Calculated properties

Within HSE06, a Ge-for-Si substitution paired with a Ge-for-Si substitution (Ge_Si–Ge_Si) in alpha-quartz SiO2 (charge -1, spin 1/2, about C1 symmetry, nucleus: O with 1 Si at 1.59 Å and 1 Ge at 1.85 Å, 1.85 Å from the atom with the most spin) (remark: this charge is never the stable one) is found to have a ¹⁷O principal hyperfine coupling constant (smallest in magnitude) of -106 MHz, a ¹⁷O principal hyperfine coupling constant (middle by magnitude) of -106 MHz, a largest-magnitude principal value of the ¹⁷O hyperfine tensor of -181 MHz and a core-polarization contribution to the ¹⁷O isotropic hyperfine coupling constant of 19.1 MHz.
A Si-for-Hf substitution (Si_Hf) in orthorhombic HfO2 [Pca2_1] (charge -1, spin 1/2, about C1 symmetry, nucleus: O with 1 Si at 1.68 Å and 2 Hf at 2.17 to 2.22 Å, 1.68 Å from the atom with the most spin) was studied in HSE06 (remark: the electron may be partly the host's own), where its ¹⁷O principal hyperfine coupling constant (smallest in magnitude) equals -57.2 MHz, its ¹⁷O principal hyperfine coupling constant (middle by magnitude) equals -58.1 MHz, its largest-magnitude principal value of the ¹⁷O hyperfine tensor equals -89.7 MHz and its core-polarization contribution to the ¹⁷O isotropic hyperfine coupling constant equals 7.43 MHz.
Within HSE06, an O interstitial paired with an O interstitial (O_i–O_i) in α-Al2O3 (charge +2, spin 1, about C1 symmetry, nucleus: O with 4 Al at 1.84 to 2.03 Å, 5.64 Å from the atom with the most spin) is found to have a ¹⁷O principal hyperfine coupling constant (smallest in magnitude) of -3.65 MHz, a ¹⁷O principal hyperfine coupling constant (middle by magnitude) of -3.69 MHz, a largest-magnitude principal value of the ¹⁷O hyperfine tensor of -21.6 MHz and a core-polarization contribution to the ¹⁷O isotropic hyperfine coupling constant of 4.78 MHz.